DFT results

| compound | case | functional | remark | result |
|---|---|---|---|---|
| hydroxylated bixbyite In2O3(111) (3.4 bridging OH nm⁻²) | reaction OH* + NH3 → NH2* + H2O (surface group's replacement), 1.78 nm² cell | transition-state theory on HSE06-D3(BJ)//r²SCAN+rVV10 | not checked against measurements; the barrier may be largely the molecule's release from another site; the products lie above the transition state | log10 of the rate of crossing the barrier in s⁻¹ (from the gas at 1 Torr, per free site, 200 °C) 2.6; log10 of the rate of crossing the barrier in s⁻¹ (from the gas at 1 Torr, per free site, 300 °C) 2.5; log10 of the rate of crossing the barrier in s⁻¹ (from the gas at 1 Torr, per free site, 400 °C) 2.4; log10 of the rate constant of crossing the barrier in s⁻¹ (from the adsorbed state, 100 °C) 0.1; log10 of the rate constant of crossing the barrier in s⁻¹ (from the adsorbed state, 200 °C) 2.8; log10 of the rate constant of crossing the barrier in s⁻¹ (from the adsorbed state, 300 °C) 4.5 |
| C54 TiSi2 with Ni substituted on Si sites at the (131) twin boundary | most stable site, one solute atom per 0.73 nm², with a the shortest axis and c the longest | r²SCAN | - | shortest Ni-Si distance from the solute 2.32 Å; shortest Ni-Ti distance from the solute 2.50 Å; Bader charge of the Ni solute -0.69 e; Voronoi volume of the Ni solute 13.0 Å³ |
| isolated Pt adatom on Rh(111) under 3% biaxial compressive strain | - | RPBE | the same calculation in r2SCAN+rVV10 missed its lab check on metal adatoms | adsorption energy from the free atom (negative if bound) -4.023 eV |
| SiHCl3* → SiHCl2* + Cl* on the Si-terminated CoSi2(111) surface with 1.8 PF3/nm² preadsorbed | 1.12 nm² cell | RPBE//rev-vdW-DF2 | - | reverse activation barrier from the separately adsorbed products 1.77 eV; energy of the transition state relative to the gas-phase reactant 1.73 eV; energy of the transition state less that on the clean surface, both relative to the gas 0.19 eV |